Computed values

Task: estimate the PBE0-D3(BJ)//ωB97X-D3(BJ) result for the prereaction complex for the ligand exchange RhF6(g) + AlCl3(g) → RhClF5(g) + AlCl2F(g) (2S + 1 = 4) (remark: not checked against measurements).
Answer: enthalpy at 298 K with respect to the infinitely separated reactants -223.7 kJ/mol

Task: estimate the ωB97M-V//ωB97X-D3(BJ) result for an intermediate in the gas-phase exchange of ligands between IrF<sub>6</sub> and Al(CH<sub>3</sub>)<sub>3</sub> to give Ir(CH<sub>3</sub>)F<sub>5</sub> and Al(CH<sub>3</sub>)<sub>2</sub>F (quartet, whose only reacting bonds are the old Ir-F and the new Al-F) (remark: not checked against measurements; strong spin-orbit coupling is left out).
Answer: enthalpy at 298 K with respect to the infinitely separated reactants -251.9 kJ/mol

Q: What does PBE0-D3(BJ)//ωB97X-D3(BJ) give for the product-side complex on the gas-phase ligand-exchange pathway from NbF<sub>5</sub> + TiCl<sub>4</sub> to NbClF<sub>4</sub> + TiCl<sub>3</sub>F (singlet) (remark: not checked against measurements)?
A: The enthalpy at 298 K with respect to the infinitely separated reactants is -33.9 kJ/mol.

Task: estimate the PBE0-D3(BJ)//ωB97X-D3(BJ) result for the reactant complex of the gas-phase protolysis PtCl2(CO)2 + N2H4 → Pt(NH2NH)Cl(CO)2 + HCl (singlet) (remark: not checked against measurements).
Answer: enthalpy at 298 K with respect to the infinitely separated reactants -28.2 kJ/mol

Q: What does PBE0-D3(BJ)//ωB97X-D3(BJ) give for an intermediate local minimum on the potential energy surface for the gas-phase addition MoO<sub>2</sub>Br<sub>2</sub> + BH<sub>3</sub> → MoH(O)(BH<sub>2</sub>O)Br<sub>2</sub> (singlet, with both the old and the new bonds) (remark: not checked against measurements)?
A: The enthalpy at 298 K with respect to the infinitely separated reactants is -95.8 kJ/mol.

Task: estimate the PW6B95-D3(BJ)//ωB97X-D3(BJ) result for an intermediate complex in the ligand exchange TaBr5 + AlCl3 → TaBr4Cl + AlBrCl2 in the gas phase (spin multiplicity 1, containing both the breaking and the forming bonds) (remark: not checked against measurements).
Answer: enthalpy at 298 K with respect to the infinitely separated reactants -103.4 kJ/mol

Q: What does PBE0-D3(BJ)//ωB97X-D3(BJ) give for the reactant complex of the gas-phase protolysis MoO2Br2 + (CH3)3CNH2 → MoO2((CH3)3CNH)Br + HBr (singlet) (remark: not checked against measurements)?
A: The enthalpy at 298 K with respect to the infinitely separated reactants is -81.2 kJ/mol.

Q: What does ωB97M-V//ωB97X-D3(BJ) give for an intermediate in the gas-phase exchange of ligands between AlF<sub>3</sub> and AlH(CH<sub>3</sub>)<sub>2</sub> to give AlHF<sub>2</sub> and Al(CH<sub>3</sub>)<sub>2</sub>F (singlet, with both the old and the new bonds) (remark: not checked against measurements)?
A: The enthalpy at 298 K with respect to the infinitely separated reactants is -173.1 kJ/mol.

Q: What does ωB97M-V//ωB97X-D3(BJ) give for the reactant complex of the gas-phase protolysis Ni(acac)2 + N2H4 → Ni(NH2NH)(acac) + Hacac (triplet; Hacac: acetylacetone (enol), acac: acetylacetonate) (remark: not checked against measurements; a ground state's spin is unsure)?
A: The enthalpy at 298 K with respect to the infinitely separated reactants is -87.9 kJ/mol.

Task: estimate the PBE0-D3(BJ)//ωB97X-D3(BJ) result for the reactant complex of the gas-phase reaction Hf(MeCp)2(CH3)2 + HOSiH2OSiH2OH → Hf(OSiH2OSiH2OH)(MeCp)(CH3)2 + MeCpH (singlet; path: direct proton transfer from the second OH; second reactant: a molecular model of a pair of neighbouring silanols; surface modeled: silica; MeCpH: 1-methylcyclopentadiene) (remark: not checked against measurements).
Answer: enthalpy at 298 K with respect to the infinitely separated reactants -34.1 kJ/mol

Q: What does r²SCAN-D4//ωB97X-D3(BJ) give for the complex formed between IrH(CO)<sub>4</sub> and OH prior to the gas-phase abstraction yielding Ir(CO)<sub>4</sub> and H<sub>2</sub>O (doublet) (remark: not checked against measurements; strong spin-orbit coupling is left out)?
A: The enthalpy at 298 K with respect to the infinitely separated reactants is -53.5 kJ/mol.

Q: What does PW6B95-D3(BJ)//ωB97X-D3(BJ) give for the encounter complex for gas-phase conversion of Nb(CH<sub>3</sub>)<sub>3</sub>Cl<sub>2</sub> and AlH<sub>3</sub> into NbH(CH<sub>3</sub>)<sub>3</sub>Cl and AlH<sub>2</sub>Cl by ligand exchange (singlet) (remark: not checked against measurements)?
A: The enthalpy at 298 K with respect to the infinitely separated reactants is -75.5 kJ/mol.

Task: estimate the PW6B95-D3(BJ)//ωB97X-D3(BJ) result for the product complex of the gas-phase protolysis Ir(C2H4)2Cp + CH3OH → Ir(C2H4)2(CH3O) + CpH (singlet) (remark: not checked against measurements).
Answer: enthalpy at 298 K with respect to the infinitely separated reactants 93.2 kJ/mol

Q: What does r²SCAN-D4//ωB97X-D3(BJ) give for the product complex (PC) for the ligand exchange IrCl3(g) + BH3(g) → IrHCl2(g) + BH2Cl(g) (spin multiplicity 3) (remark: not checked against measurements; strong spin-orbit coupling is left out)?
A: The enthalpy at 298 K with respect to the infinitely separated reactants is -178.0 kJ/mol.

Task: estimate the PBE0-D3(BJ)//ωB97X-D3(BJ) result for the product complex of the gas-phase protolysis Sc(N(CH3)2)3 + HCl → Sc(N(CH3)2)2Cl + HN(CH3)2 (singlet) (remark: not checked against measurements).
Answer: enthalpy at 298 K with respect to the infinitely separated reactants -260.6 kJ/mol

Q: What does ωB97M-V//ωB97X-D3(BJ) give for an intermediate in the gas-phase exchange of ligands between Rh(CH<sub>2</sub>CHCH<sub>2</sub>)<sub>3</sub> and AlH(CH<sub>3</sub>)<sub>2</sub> to give RhH(CH<sub>2</sub>CHCH<sub>2</sub>)<sub>2</sub> and Al(CH<sub>2</sub>CHCH<sub>2</sub>)(CH<sub>3</sub>)<sub>2</sub> (singlet, with both the old and the new bonds) (remark: not checked against measurements)?
A: The enthalpy at 298 K with respect to the infinitely separated reactants is -93.7 kJ/mol.